DFT results

Calculations on a free-standing (001) slab of monoclinic (P21/c) HfO2 with 6 cation layers (bare 2×1 supercell of 53 Å² with 2 Nd substituting for Hf and 1 O vacancy, dopants in cation layer 2 from the surface) with PBEsol on r2SCAN+rVV10 geometries (remark: not checked against measurements) yield an E_sol(Nd), hexagonal Nd2O3 consumed, monoclinic HfO2 released of 0.572 eV per Nd and a doping-induced change in the vacuum level difference (dopant-side surface minus opposite surface) of -0.95 eV.